DFT results

NiCl2 on Ni/Si-terminated NiSi(111) by RPBE//rev-vdW-DF2 (remark: the same calculation in rev-vdW-DF2 missed its lab check on binding energies) -> harmonic ΔG_ads at 200 °C, 10 Pa -1.64 eV, harmonic ΔG_ads at 300 °C, 10 Pa -1.37 eV, harmonic ΔG_ads at 400 °C, 10 Pa -1.11 eV
AlMe2(OiPr) adsorbed on bare MgO(100), not dissociated, surface concentration 0.71E14 cm-2 by r2SCAN+rVV10 (remark: not checked against measurements; counts from the monomer, though the vapour can be largely dimers) -> adsorption energy E_ads (negative = exothermic) -2.69 eV
gas-phase reaction MoH2Cp2 → MoH2Cp + Cp by ωB97M(2)//PBE0-D3(BJ) (remark: not checked against measurements; far from the other functionals; a ground state's spin is unsure) -> enthalpy of reaction at 298 K 544.6 kJ/mol
interstitial C at the coincidence interface of Al3Sc(111) with Si-terminated 3C-SiC(111), areal solute density 1/1.16 nm⁻², commensurate 4:13 surface cells, θ = 13.9°, ε(SiC) = 4.1%, 4.1% by RPBE (remark: the same calculation in r2SCAN missed its lab check; an idealized interface, with no sites tried inside the SiC; the conductor would break within itself first) -> free-surface minus interface segregation energy per solute atom (Rice-Wang, negative = embrittling), with the solute on the Al3Sc fracture surface 0.04 eV
bare W(110), C atom (in C2H6Al; bonded to 3 H and Al, and to W of the surface) of the adsorbed product of the step AlMe3 → AlMe2* + Me*, coverage 0.88 per nm² by r2SCAN on r2SCAN+rVV10 geometries (remark: the product may have lower forms) -> ground-state partial charge on C from Bader analysis -0.73 e, q_Bader(C) with the core hole (hole charge included) -1.39 e, screening electrons gained by the adsorbate with the core hole (Bader count, which overstates charge transfer) 0.61
Cl⁻ formation from gaseous FeCl2 by electron-induced ion-pair dissociation, leaving FeCl⁺ by B2GP-PLYP-D3(BJ)//ωB97X-D3(BJ) (remark: not checked against measurements) -> 0 K thermochemical threshold energy 9.09 eV
interstitial H near the a-Al2O3/a-In3GaZn2O8 interface, distance to interface 1 = 5.8 Å, in a-Al2O3, CN(O) = 1 at q = +1, CN(Al) = 2 at q = -1 by TASK (remark: one site in one model; a metastable level in HSE06; its depth differs with its charge; the same calculation in HSE06 missed its lab check) -> (0/-1) charge transition level above the VBM of amorphous In3GaZn2O8 1.04 eV
tantalum carbide (Fm-3m), cobalt diffusion by exchange with a vacancy, on the C sublattice, in a pair with one C vacancy by optB86b-vdW on r2SCAN geometries (remark: not checked against measurements; activation energies built on it missed their lab check) -> migration barrier in all three dimensions 2.59 eV, peak energy of the highest impurity–vacancy exchange step, measured from the most strongly bound impurity–vacancy pair 1.86 eV
bare silicon (001) surface with a 2×1 reconstruction, band of the Si-H stretch of SiH3 bonded to Sn (one mode per cell) at the reacting site after the step SiH4(g) → SiH3* + H* (at the two atoms of one dimer (bare Si and bare Sn)), lateral cell size 2.4 nm² by r2SCAN+rVV10 (remark: the product may have lower forms) -> bond length averaged over the stretching bonds 1.483 Å, Cartesian harmonic force constant k coupling the two atoms along their bond 16.9 eV/Å²
beta-gallium oxide (C2/m), Bi(Ga) center, charge state 0, at the Ga site coordinated by 6 O at 1.94–2.07 Å by r2SCAN (remark: such values missed their lab check, which had only other elements) -> Ga 2p core-electron binding energy shift ΔCEBE referenced to defect-free bulk (initial-state model, mean of 2 atoms at a distance of 3.2 Å from the defect centre) -0.01 eV, mean Ga 2p BE shift vs. defect-free bulk in the initial-state approximation (2 atoms 3.3 Å from the defect centre, lower-valued of 2 groups at this distance) 0.01 eV, Ga 2p BE(defective) − BE(pristine), initial state only, 2-atom mean for the higher-valued of 2 kinds of site at 3.3 Å from the defect centre 0.10 eV, initial-state Ga 2p core-level binding-energy shift relative to the perfect crystal (single atom 3.4 Å from the defect center, lower value of the 2 inequivalent sites at that distance) -0.05 eV, initial-state Ga 2p core-level binding energy shift relative to the pristine crystal for an atom 3.4 Å from the defect center (higher value of 2 inequivalent site types at that distance) 0.04 eV, initial-state Ga 2p core-level binding energy shift relative to the pristine crystal for an atom 4.5 Å from the defect center 0.17 eV
Nb-doped 2H-WS2 (P63/mmc) with 4.17% of W sites substituted (7.7×10²⁰ cm⁻³), bulk layered host at its undoped r2SCAN+rVV10 lattice constants, regularly spaced neutral dopants, without spin-orbit effects by HSE06 on r2SCAN+rVV10 geometries (remark: not checked against measurements) -> shift of the valence band maximum on doping, referenced to the host atomic cores 0.127 eV, fraction of spectral weight preserved at the valence band edge 97 %, Nb character of the VBM 3.7 %, dopant-induced CB edge shift (host-core reference) 0.040 eV, band-unfolding weight of the CBM state 98 %, proportion of the CBM wavefunction residing on Nb 0.9 %
gas-phase dissociative ionization e⁻ + Ru(C6H6)(chd) → Ru(C6H6)⁺ + chd + 2 e⁻, chd: 1,3-cyclohexadiene by PBE0-D3(BJ)//ωB97X-D3(BJ) (remark: not checked against measurements) -> 0 K thermochemical threshold energy 9.78 eV
metal-to-metal interface of fcc Ir(111) with an interfacial C dose of 12.1 × 10¹⁴ at/cm², stack given from the bottom upwards, close-packed rows parallel, two leads in alignment by LAK + Landauer transport (remark: the same calculation in r2SCAN missed its lab check on sharp joins of pure metals; an idealized interface; a lower structure may exist) -> area-normalized resistance 1.50 fΩ m², mean electron reflectance 73.6 %, Landauer conductance per unit area 0.4903 ×10¹⁵ S/m²
amorphous In-Ga mixed oxide with a molar In-to-Ga ratio of 1:1, O atom (bonded to 1 In and 2 Ga at 1.81 to 2.34 Å), quenched sample no. 4, free of defects by HSE06 on r2SCAN geometries (remark: such values missed their lab check; a learned potential made the glass) -> C_Q(¹⁷O) 5.88 MHz
gaseous bis(cyclopentadienyl)dimethylzirconium (ZrCp2Me2), C atom (bonded to H, 2 C and Zr; one of 10 alike), molecule in vacuo by r2SCAN+rVV10 -> bonded C–H distance 1.08 Å, C–C bond length 1.41 Å, bonded C–Zr distance 2.55 Å
gaseous MgH(NEtMe), name: (ethylmethylamido)hydridomagnesium by ωB97M-V without VV10//ωB97X-D3(BJ) (remark: not checked against measurements) -> mean electronic polarisability at zero frequency 11.6 Å3
HfSiO4 (I41/amd), vacancy of Hf, net spin 1 μB at charge -3 and 0 μB at charge -4 by HSE06 (remark: one charge is never the lowest (negative U); such values missed their lab check) -> 0 K emission peak width (FWHM) for capture of a CBM electron by the -3 charge state 0.64 eV
monoclinic HfO2 (P21/c), B on Hf's site, charge +1, spin 1, about C1 symmetry, nucleus: Hf with 7 O at 2.02 to 2.34 Å, 4.03 Å from the atom with the most spin by DD-PBE0 on HSE06 geometries (remark: a lower, rearranged state exists; the isotropic part lacks core polarization) -> ¹⁷⁷Hf Fermi contact hyperfine interaction -16.5 MHz, axial hyperfine constant b of hafnium-177 with A∥ = a + 2b 0.52 MHz
indium phosphide (F-43m), shifted antiphase boundary on (110), with a lateral rigid-body shift off the ideal structure, periodically repeated every 30 Å by HSE06 on r2SCAN geometries (remark: not checked against measurements; a shift away from the gap comes only from the repetition) -> theoretical bandgap narrowing 0.117 eV, VBM shift relative to the perfect crystal 0.153 eV, E_CBM − E_CBM(perfect crystal) 0.036 eV
gaseous TiCp(OH), name: (cyclopentadienyl)(hydroxo)titanium by B2GP-PLYP-D3(BJ)//ωB97X-D3(BJ) (remark: not checked against measurements) -> vertical ionisation energy (VIE) 6.15 eV, adiabatic IP 6.06 eV
bromellite (beryllium oxide), Ti(Be) center, chemical potentials referenced to the elemental phases by rev-vdW-DF2 with HSE06 band edges (remark: not checked against measurements) -> defect formation energy E^f for a mid-gap Fermi level 3.96 eV, most stable charge state with the Fermi level at midgap 1 e
gaseous Si(O)H2⁻, doublet, anion of: dihydridooxosilicon by ωB97X-D3(BJ) -> d(Si–O) 1.569 Å, center–ligand internuclear distance R(Si–H) 1.533 Å, H–Si–H angle 102 degrees, θ(H–Si–O) 116 degrees
HCN on Ru(0001) by r2SCAN+rVV10//rev-vdW-DF2 (remark: the same calculation in rev-vdW-DF2 missed its lab check on binding energies) -> harmonic ΔG_ads at 200 °C, 10 Pa -1.08 eV, harmonic ΔG_ads at 300 °C, 10 Pa -0.83 eV, harmonic ΔG_ads at 400 °C, 10 Pa -0.58 eV
third transition state in the aqueous cleavage of the Si-O bond of Si(OSiH3)2F-OSiH3 (a cluster model of SiO2) by water (helped by ethylenediamine), 3 further explicit waters, etchant at 1 mol/L, associative path; at this point: Si-O breaks by ωB97M-V/SMD//B3LYP-D4 -> WBI(Si–O_leaving) 0.20, IAO atomic charge at the Si centre 1.89 e, IAO atomic charge on the departing O atom -1.03 e